{"formula": "pristine W(110)", "case": "reaction Mo(C6H6)2 → C12H11Mo* + H* (by C-H scission) at a full inhibitor layer of bis(dimethylamino)dimethylsilane (bound by SiMe2(NMe2)2 → SiC4H12N* + C2H6N*; 1.3 per nm²), 1.48 nm² slab cell, gas phase at 10 Pa", "xc": "transition-state theory on r2SCAN+rVV10", "remark": "not checked against measurements; a structure isn't fully relaxed; assumes that the H is carried off; the inhibitors move aside, over an unknown barrier; with estimated vibrations", "log10 of the site-normalised net rate (s⁻¹) at 150 °C, parallel reactions not considered": -3.1, "log10 of the site-normalised net rate (s⁻¹) at 250 °C, parallel reactions not considered": -2.7, "log10 of the site-normalised net rate (s⁻¹) at 350 °C, parallel reactions not considered": -2.3}
{"formula": "a-Si3N4 with 4.3 NH2/nm² and 4.3 NH/nm²", "case": "reaction N-H* + MoCp2H2 → N-MoH2(C5H5)* + CpH (MoCp2H2 = bis(cyclopentadienyl)dihydridomolybdenum), 1.16 nm² slab cell, gas phase at 10 Pa", "xc": "transition-state theory on r2SCAN+rVV10", "remark": "this method missed its lab check on sticking probabilities; its edge-sharing tetrahedra may be unusually reactive; one patch of a glass that a learned potential made; the slab has a lower form", "log10 of the site-normalised net rate (s⁻¹) at 150 °C, parallel reactions not considered": -17.6, "log10 of the site-normalised net rate (s⁻¹) at 250 °C, parallel reactions not considered": -14.6, "log10 of the site-normalised net rate (s⁻¹) at 350 °C, parallel reactions not considered": -12.5, "log10 of the site-normalised net rate (s⁻¹) at 450 °C, parallel reactions not considered": -10.9}
{"formula": "pristine Cu(111)", "case": "reaction Ru(tmm)(CO)3 → Ru(tmm)(CO)2* + CO* (Ru(tmm)(CO)3 = tricarbonyl(trimethylenemethane)ruthenium) at a full inhibitor layer of 1,3-dimethylimidazol-2-ylidene (bound by IMe → C5H7N2* + ½ H2; 3.4 per nm²), less one molecule per cell,, 1.48 nm² slab cell, gas phase at 10 Pa", "xc": "transition-state theory on optB88-vdW//r2SCAN+rVV10", "remark": "not checked against measurements; the inhibitors move aside, over an unknown barrier; the product can fall back, so it assumes a further step that takes 1 s; with estimated vibrations", "log10 of the site-normalised net rate (s⁻¹) at 150 °C, parallel reactions not considered": -15.3, "log10 of the site-normalised net rate (s⁻¹) at 250 °C, parallel reactions not considered": -14.9, "log10 of the site-normalised net rate (s⁻¹) at 350 °C, parallel reactions not considered": -14.6}
{"formula": "pristine Ru(0001)", "case": "reaction SiMe2(NMe2)2 → SiMe2(NMe2)* + NMe2* (SiMe2(NMe2)2 = bis(dimethylamino)dimethylsilane), 1.01 nm² slab cell, gas phase at 10 Pa", "xc": "transition-state theory on rev-vdW-DF2//r2SCAN+rVV10", "remark": "this method missed its lab check on sticking probabilities; the product can fall back, so it assumes a further step that takes 1 s; with estimated vibrations", "log10 of the site-normalised net rate (s⁻¹) at 150 °C, parallel reactions not considered": 3.3, "log10 of the site-normalised net rate (s⁻¹) at 250 °C, parallel reactions not considered": 1.4, "log10 of the site-normalised net rate (s⁻¹) at 350 °C, parallel reactions not considered": -1.6, "log10 of the site-normalised net rate (s⁻¹) at 450 °C, parallel reactions not considered": -3.8}
{"formula": "pristine TiN(100)", "case": "reaction imidazole → C3H3N2* + H* (by C-H scission, on the surface's metal atoms), 1.16 nm² slab cell, gas phase at 10 Pa", "xc": "transition-state theory on rev-vdW-DF2//r2SCAN+rVV10", "remark": "this method missed its lab check on sticking probabilities; assumes that the H is carried off; its electronic state is in doubt", "log10 of the site-normalised net rate (s⁻¹) at 150 °C, parallel reactions not considered": -0.7, "log10 of the site-normalised net rate (s⁻¹) at 250 °C, parallel reactions not considered": -0.5, "log10 of the site-normalised net rate (s⁻¹) at 350 °C, parallel reactions not considered": -0.4, "log10 of the site-normalised net rate (s⁻¹) at 450 °C, parallel reactions not considered": -0.3}
{"formula": "amorphous SiO2 with 4.1 OH per nm²", "case": "reaction [C2H3O2]* + Ru(C6H6)(chd) → [C2H3O2]Ru(C6H6)* + chd (Ru(C6H6)(chd) = (benzene)(1,3-cyclohexadiene)ruthenium) at a full inhibitor layer of acetic acid (bound by AcOH + OH* → C2H3O2* + H2O; 3.4 per nm²), less one molecule per cell,, 1.45 nm² cell, gas at 10 Pa", "xc": "transition-state theory on rev-vdW-DF2//r2SCAN+rVV10", "remark": "not checked against measurements; from a constrained structure, not a true saddle; one patch of a glass that a learned potential made; other bonds change too; the constraint may raise the top; the slab has a lower form; the true top may be higher; with estimated vibrations", "log10 of the site-normalised net rate (s⁻¹) at 150 °C, parallel reactions not considered": -30.4, "log10 of the site-normalised net rate (s⁻¹) at 250 °C, parallel reactions not considered": -24.9, "log10 of the site-normalised net rate (s⁻¹) at 350 °C, parallel reactions not considered": -21.1}
{"formula": "Cu2O(100) slab with 5.6 bridge-bonded OH per nm² (native Cu oxide model)", "case": "reaction O-H* + HfCl4 → O-HfCl3* + HCl at a full inhibitor layer of butanethiol (bound by BuSH + OH* → C4H9S* + H2O; 5.6 per nm²), less one molecule per cell,, 1.43 nm² slab cell, gas phase at 10 Pa", "xc": "transition-state theory on optB88-vdW//r2SCAN+rVV10", "remark": "not checked against measurements; with estimated vibrations", "log10 of the site-normalised net rate (s⁻¹) at 150 °C, parallel reactions not considered": -8.3, "log10 of the site-normalised net rate (s⁻¹) at 250 °C, parallel reactions not considered": -6.8, "log10 of the site-normalised net rate (s⁻¹) at 350 °C, parallel reactions not considered": -5.8}
{"formula": "amorphous HfO2 with 6.7 OH per nm²", "case": "reaction HfCl4 → HfCl3* + Cl* at a full inhibitor layer of bis(dimethylamino)dimethylsilane (bound by SiMe2(NMe2)2 + H* → SiC4H12N* + C2H7N; 1.7 per nm²), 1.19 nm² cell, gas at 10 Pa", "xc": "transition-state theory on ωB97M-V//r2SCAN+rVV10", "remark": "not checked against measurements; includes a rearrangement of the surface; one patch of a glass that a learned potential made; the product can fall back, so it assumes a further step that takes 1 s; with estimated vibrations", "log10 of the site-normalised net rate (s⁻¹) at 150 °C, parallel reactions not considered": -11.7, "log10 of the site-normalised net rate (s⁻¹) at 250 °C, parallel reactions not considered": -9.2, "log10 of the site-normalised net rate (s⁻¹) at 350 °C, parallel reactions not considered": -7.6}
{"formula": "a-Al2O3 slab with 7.2 surface OH per nm²", "case": "reaction [C6H4N3]* + Mo(CO)6 → [C6H4N3]Mo(CO)5* + CO at a full inhibitor layer of benzotriazole (bound by benzotriazole + OH* → C6H4N3* + H2O; 3.6 per nm²), 1.11 nm² slab cell, gas phase at 10 Pa", "xc": "transition-state theory on r2SCAN+rVV10", "remark": "not checked against measurements; one patch of a glass that a learned potential made; the slab has a lower form; with estimated vibrations", "log10 of the site-normalised net rate (s⁻¹) at 150 °C, parallel reactions not considered": -15.3, "log10 of the site-normalised net rate (s⁻¹) at 250 °C, parallel reactions not considered": -12.4, "log10 of the site-normalised net rate (s⁻¹) at 350 °C, parallel reactions not considered": -10.4}
{"formula": "pristine Mo(110)", "case": "reaction MoO2Cl2 → MoO2Cl* + Cl* at a full inhibitor layer of ethanethiol (bound by EtSH → C2H5S* + ½ H2; 5.9 per nm²), less one molecule per cell,, 1.54 nm² slab cell, gas phase at 10 Pa", "xc": "transition-state theory on optB88-vdW//r2SCAN+rVV10", "remark": "not checked against measurements; from a constrained structure, not a true saddle; the adsorbed precursor is ionized, so this holds only at about one per cell; the rate leaves out the wait in a deeper state, so may be far too fast; the top may be a constrained point on the way into the layer; with estimated vibrations", "log10 of the site-normalised net rate (s⁻¹) at 250 °C, parallel reactions not considered": 4.2, "log10 of the site-normalised net rate (s⁻¹) at 400 °C, parallel reactions not considered": 4.2, "log10 of the site-normalised net rate (s⁻¹) at 550 °C, parallel reactions not considered": 4.1}
{"formula": "hydroxylated m-ZrO2(-111) slab carrying 4.5 bridging OH per nm²", "case": "reaction O-H* + Ru(tmm)(CO)3 → O-Ru(CO)3(tmm·H)* (Ru(tmm)(CO)3 = tricarbonyl(trimethylenemethane)ruthenium) at a full inhibitor layer of trimethoxy(propyl)silane (bound by Si(nPr)(OMe)3 + H* → SiC5H13O2* + CH4O; 2.3 per nm²), 1.33 nm² slab cell, gas phase at 10 Pa", "xc": "transition-state theory on ωB97M-V//r2SCAN+rVV10", "remark": "not checked against measurements; from a constrained structure, not a true saddle; the final products' energy is unknown; with estimated vibrations", "log10 of the site-normalised net rate (s⁻¹) at 150 °C, parallel reactions not considered": -39.1, "log10 of the site-normalised net rate (s⁻¹) at 250 °C, parallel reactions not considered": -31.7, "log10 of the site-normalised net rate (s⁻¹) at 350 °C, parallel reactions not considered": -26.7}
{"formula": "pristine Co(0001)", "case": "reaction Ru(tmm)(CO)3 → C7H5O3Ru* + H* (by C-H scission; Ru(tmm)(CO)3 = tricarbonyl(trimethylenemethane)ruthenium) at a full inhibitor layer of aniline (bound by aniline → C6H6N* + ½ H2; 2.0 per nm²), less one molecule per cell,, 1.47 nm² slab cell, gas phase at 10 Pa", "xc": "transition-state theory on optB88-vdW//r2SCAN+rVV10", "remark": "not checked against measurements; from a constrained structure, not a true saddle; other bonds change too; the inhibitors move aside, over an unknown barrier; the top may be a constrained point on the way into the layer; with estimated vibrations", "log10 of the site-normalised net rate (s⁻¹) at 150 °C, parallel reactions not considered": -2.5, "log10 of the site-normalised net rate (s⁻¹) at 250 °C, parallel reactions not considered": -2.3, "log10 of the site-normalised net rate (s⁻¹) at 350 °C, parallel reactions not considered": -2.2}